Computed values

Compound; Symmetry; Case; Functional; m*_DOS,e (HSE06) [m_0]
Bi3B5O12; Pnma, No. 62; -; HSE06 with spin-orbit coupling where it matters, at 300 K; 3.61
BeGeAs2; I-42d, No. 122; -; HSE06 with spin-orbit coupling where it matters, at 300 K; 0.55
GaMg2AgTe4; I-42m, No. 121; -; HSE06 with spin-orbit coupling where it matters, at 300 K; 0.18
defect chalcopyrite zinc indium telluride; -; -; HSE06 with spin-orbit coupling where it matters, at 300 K; 0.14
Si2Se; Cmcm; -; HSE06 with spin-orbit coupling where it matters, at 300 K; 0.88
wolframite-type scandium orthotantalate; -; carriers: electrons; HSE06 with spin-orbit coupling where it matters, at 300 K; 5.23
mercury thioindate thiospinel; -; -; HSE06 with spin-orbit coupling where it matters, at 300 K; 0.10
AgZnGaSe3; Cm; -; HSE06 with spin-orbit coupling where it matters, at 300 K; 0.13